Computed values

Calculations on Ga₂BAlN₃P in No. 6 with PBEsol+D3(BJ) yield a CBM effective mass of 0.24 mₑ.
With PBEsol, we obtain for MgB₂SiO₆ in No. 148 a static dielectric constant of 8.3.
With r2SCAN+rVV10, we obtain for Zr₂Se₃Te in No. 156 (same cell size and shape as Pt₂Se₃Te) an electronic density of states near the Fermi level (within about 0.2 eV) of 0.191 states/eV per atom.
With PET-OMat-S (machine-learned potential), we obtain for Ga₄LaBa in No. 191 a Hill shear modulus of 33.16 GPa, an isotropic Young's modulus in the Voigt–Reuss–Hill (VRH) scheme of 80.08 GPa, a C11 of 106.3 GPa, a C12 of 24.95 GPa, a C13 of 20.95 GPa and a C33 of 72.05 GPa.
Calculations on GaPtRuGe in No. 216 with OFR2 yield an electronic density of states near the Fermi level (within about 0.2 eV) of 1.004 states/eV per atom and a mean Fermi velocity ⟨vF⟩ of 2.988 10⁵ m/s.
With r2SCAN, we obtain for CaCdBa₂Se₄ in No. 10 (same cell size and shape as Ba₂SrCaSe₄) a direction-averaged optical dielectric constant of 5.819 and a long-wavelength refractive index n∞ averaged over polarisation directions of 2.412.
With LDA, we obtain for Zn₃CdSe₃Te in No. 156 a ΔHf of -0.52 eV atom⁻¹.
Calculations on Ba₂TlCsBr₆ in No. 146 with HSE06+BSE yield an EB of the lowest-lying direct exciton of 1.065 eV, a first bright exciton energy EX of 4.259 eV and a BSE refractive index at 589 nm of 1.974.
With PBEsol, we obtain for Mg2Cd3S5 in Imm2 an atomic volume of 23.8 Å^3/atom.
Calculations on Hf₂BTe in No. 166 with PET-OMat-S (machine-learned potential) yield a Hill shear modulus of 80.86 GPa, an isotropic Young's modulus in the Voigt–Reuss–Hill (VRH) scheme of 198.5 GPa, a C11 of 225.2 GPa, a C12 of 64.92 GPa, a C13 of 69.01 GPa and a C33 of 235.4 GPa.
With PBEsol, we obtain for GeSi₅C₆ in No. 25 (same cell size and shape as SnSi₅C₆) a calculated bandgap energy of 1.24 eV.
Calculations on Zr₂SSe₂Te in No. 156 with HSE06 (remark: doubtful: it includes the strain energy of another functional's geometry) yield a ΔHf of -1.47 eV atom⁻¹.
Calculations on GaIn₃S₄Te₂ in No. 1 with HSE06 yield an atomic volume of 30.4 Å^3/atom.
With PET-OMat-S+D3(BJ) (machine-learned potential), we obtain for AlAcLi₂Se₃S in No. 8 a lowest optical-branch frequency at the BZ center (negative for an imaginary mode) of 74.37 cm-1.
Calculations on La₂MgSiO₆ in No. 87 with DSH yield a calculated Eg^dir of 6.072 eV.
Calculations on HfSr₂S₄ in No. 139 with LDA yield an atomic volume of 24.4 Å^3/atom.